Computed values

formula; symmetry; method; result
trigonal Rh2Se3; P-31c; DFT (r2SCAN); "mean Bader atomic volume of rhodium 15.5 Å³; mean Bader atomic volume of selenium 22.6 Å³"
orthorhombic BaSc2S4; Cmcm; DFT (r2SCAN); incompressibility 71 GPa
trigonal Li3SmBi2; P-3m1; DFT (r2SCAN); ρ × λ (worst axis) 783 ×10⁻¹⁶ Ω m²
tetragonal Ba8Au5F; I-4; DFT (r2SCAN); DOS(EF) 0.67 per eV per atom